Ir7As5Te2Se9 (P1) / r2SCAN+rVV10 / average volume per atom 19.0 Å3/atom
tetragonal F6NaNbRb2 (I4/mmm) / a learned potential, on slabs that it relaxed and DFT didn't / area-weighted surface energy of the Wulff shape (MLIP-relaxed slabs, no DFT relaxation) 0.46 J/m2 / Wulff area fraction of the main facet family from slabs relaxed with a machine-learning potential but not with DFT 38 % / equilibrium crystal shape (ECS) flatness (slabs relaxed by ML potential, not DFT) 1 / Wulff shape elongation (MLIP-relaxed slabs, no DFT relaxation) 1.03 / sphericity of the equilibrium crystal shape from slabs relaxed with a machine-learning potential rather than DFT 0.95
Ni6SnSb (Pmm2) / r2SCAN / E_form -0.10 eV atom⁻¹
(100) orthorhombic K5OTl3 surface (Immm) / r2SCAN (remark: on (100), with the saddle 0.32 eV below the gas) / energy barrier for dissociating gaseous NH3 on the surface (r²SCAN) 0.00 eV
orthorhombic lithium tetraselenophosphate (Li3PSe4) (Pmn21) / r2SCAN / magnetization M 0.00 μB per atom
(331) cubic Hf2ReZn surface (Fm-3m) / PBEsol / surface energy per unit area 2.21 J/m2
triclinic Mo2RuTe4 (P-1) / r2SCAN+rVV10 / E_form -0.36 eV atom⁻¹
trigonal Bi2O6Sr (P-31m) / r2SCAN+rVV10 / magnetization M 0.00 μB per atom
BaGe4O9 (C2) / r2SCAN / self-trapping energy of the hole polaron 1.00 eV / ε_STH − ε_VBM 2.47 eV
orthorhombic B4CsS18Sc12Zr8 (Pmm2) / r2SCAN+rVV10 / average volume per atom 18.8 Å3/atom
rhombohedral AlLiMg2Se3Te (R-3m) / r2SCAN+rVV10 / mean specific surface energy of the Wulff polyhedron 0.31 J/m2 / Wulff area ratio A_{hkl}/A_total for the dominant form 67 % / flatness of the Wulff construction 3.59 / Wulff shape elongation 1 / sphericity of the Wulff shape 0.69 / 5 nm particle formation energy -1.102 eV atom⁻¹
Ga2Al4O9 (P3c1), neutral O vacancy, O-rich / HSE06 / energy of formation 5.62 eV
tetragonal La2O5SSeZr2 (I4mm) / r2SCAN / density 5.33 g/cm^3 / formation energy ΔEcp relative to the most competing phases 12 meV per atom / energy of cohesion 6.91 eV atom⁻¹
hexagonal AlCaPt2 (P63/mmc) / PBEsol / density 10.16 g/cm^3 / formation energy ΔEcp relative to the most competing phases 144 meV per atom / electronic density of states at the Fermi level N(EF) 0.36 per eV per atom
cubic Bi12O20Ta (I23) / r2SCAN+rVV10 / mean specific surface energy of the Wulff polyhedron 0.61 J/m2 / flatness of the Wulff construction 1 / Wulff shape elongation 1 / sphericity of the Wulff shape 0.96 / 5 nm particle formation energy -1.420 eV atom⁻¹
hexagonal C14Cs2Ni3Te4 (P6/m) / HSE06 / computed band gap Eg 0.00 eV
Zr3Ni6Be2 (Im-3m), (310) surface, no spin / r2SCAN / surface energy per unit area 2.34 J/m2
(010) orthorhombic Co3Mn2Si surface (Cmmm) / r2SCAN / r²SCAN ΔE_ads(O) -0.87 eV
tetragonal Be2CaMgTe4 (I-4) / r2SCAN+rVV10 / density 4.24 g/cm^3 / formation energy ΔEcp relative to the most competing phases 160 meV per atom / energy of cohesion 3.54 eV atom⁻¹
Ga2Si3O9 (P-1) / r2SCAN / E_form -2.52 eV atom⁻¹
hexagonal Hf5Pd3 (P63/mcm) / r2SCAN / E_form -0.44 eV atom⁻¹
WMoO6 (Pmn21) / DD-RSH-CAM with spin-orbit coupling / computed excess of the smallest direct bandgap over the fundamental bandgap at the DD-RSH-CAM level 0.92 eV
Na13Nb4O17 (P-1) / r2SCAN / K0 70 GPa
MgCd3Te4 (R3m) / r2SCAN / average volume per atom 34.9 Å3/atom
C15b Cu5Zr / RPBE / ΔE_C (RPBE) 2.56 eV
K2TaNbTe4 (P-6m2) / r2SCAN+rVV10 / average volume per atom 27.7 Å3/atom
La3MnSi5 (P-62c) / r2SCAN / average volume per atom 22.0 Å3/atom
Sr4OsN4 (P-1) / r2SCAN / density 6.13 g/cm^3 / formation energy ΔEcp relative to the most competing phases 136 meV per atom / energy of cohesion 4.41 eV atom⁻¹
KGaAs4 (Pnma) / r2SCAN / computed band gap Eg 0.56 eV
(011) monoclinic Ag5In5O48S12Tl2 surface (P2/m) / r2SCAN (remark: perhaps lowered by a distortion) / surface energy per unit area 0.46 J/m2
monoclinic Li9N20W11 (C2/m), neutral vacancy on the nitrogen sublattice, N-rich conditions / r2SCAN / energy of formation 1.22 eV
trigonal N2Si2Th (P-3m1) / HSE06 / computed band gap Eg 0.23 eV